substitutional Cl on the Sc site at the Al3Sc(111)/Ru(0001) coincidence interface, solute coverage 1 atom per 0.87 nm², 3:13 coincidence cell, 16.1° rotation, Ru strained 2.7% and 2.7% by RPBE (remark: not checked against measurements; an idealized interface, with no sites tried inside the Ru) → energy change on moving the solute from a substitutional site in bulk Al3Sc to the most stable segregation site -1.00 eV
amorphous mixed oxide of indium, gallium and zinc in the atomic proportions 3:1:1, Ga atom (bonded to 4 O; 3.08 Å from the defect) at an O vacancy (charge +2; the missing O was bonded to 2 In and 1 Zn; nearest metals In at 2.6 Å, In at 2.6 Å, Zn at 2.9 Å, Ga at 3.1 Å and In at 3.5 Å) by r²SCAN (remark: not checked against measurements; a learned potential made the glass; includes a lasting rearrangement of the glass; without the cell's charged background, about 0.2 eV higher per unit of positive charge; with the core hole its sign may differ) → initial-state Ga 1s core-level shift (CLS) from the mean Ga binding energy in the defect-free film -0.01 eV, Ga 1s binding energy shift in the initial-state approximation, relative to the same atom without the defect 0.03 eV